Calculated properties

* YAg6F12 [R-3]: r²SCAN largest site-resolved magnetic moment 0.32 μB, magnetic polarization J 0.12 T, abs(P(E$_F$)) 100 %, ferromagnetic stabilization energy relative to the lowest competing magnetic order 5 meV per magnetic atom
* Zr$_2$BeGe$_2$SiSe [P4/nmm]: r²SCAN bulk modulus B$_0$ 117 GPa
* Pb$_3$BiTe$_4$ [Pm$\bar{3}$m]: r²SCAN G-modulus 16 GPa, elastic modulus 42 GPa
* MgBe$_3$Te$_4$ [Pmn2$_1$]: r²SCAN magnetic moment per atom 0.0 μ_B/atom
* Sr$_2$La$_5$O$_3$N$_4$ [I4/mmm], (110) face: r2SCAN+rVV10 γ$_{surf}$ 0.8 J/m^2
* LaMgPd [P$\bar{6}$2m]: r²SCAN magnetic moment per atom 0.0 μ_B/atom
* BaMg$_3$CrO$_4$(PO$_4$)$_2$ [P$\bar{3}$], (0001) face: r2SCAN+rVV10 semi-local DFT ionization potential (IP) 9.26 eV, EA (semi-local DFT) 6.34 eV
* Mg$_{12}$Zn$_3$InSe$_{16}$ [R3m]: r²SCAN magnetic moment per atom 0.0 μ_B/atom
* Ga$_3$F$_8$ [I4/mmm]: DD-r2SCANH with spin-orbit coupling excess of the smallest direct bandgap over the fundamental bandgap at the DD-r2SCANH level 0.06 eV
* MnRu3Ga4 [Im-3m]: r²SCAN magnetic moment per atom 0.0 μ_B/atom
* TlZnB$_5$O$_{10}$ [P2$_1$/c]: r²SCAN enthalpy of formation -2.2 eV atom⁻¹
* LiMgCoO$_3$ [C2/m]: HSE06 computed bandgap 4.3 eV
* Nb$_2$Mo$_2$Co$_3$NiSi$_4$ [P1]: r²SCAN bulk modulus B$_0$ 249 GPa
* SrY3Ge4 [Pmmn], (001) surface: r²SCAN work function Φ 2.2 eV
* AcSCl [Pnma]: r2SCAN+rVV10 G-modulus 23 GPa, elastic modulus 62 GPa
* TaOsIrZn [F$\bar{4}$3m]: r²SCAN G-modulus 132 GPa, elastic modulus 341 GPa